Within scalar-relativistic Hartree-Fock, an isolated pair of neutral Pd and Cs atoms (lowest electronic state found, head-on collision, by centre-of-mass energy) (remark: not checked against measurements) is found to have a distance of closest approach (at 1 eV) of 2.226 Å, a distance of closest approach (at 3 eV) of 2.005 Å, a distance of closest approach (at 10 eV) of 1.750 Å, a distance of closest approach (at 30 eV) of 1.505 Å, a distance of closest approach (at 100 eV) of 1.231 Å and a distance of closest approach (at 300 eV) of 0.991 Å. the gas-phase dissociation i-Si4H10 → SiH(SiH3)2 + SiH3 was studied in CCSD(T)//ωB97X-D3(BJ) (remark: not checked against measurements), where its bond dissociation energy at 0 K equals 3.14 eV.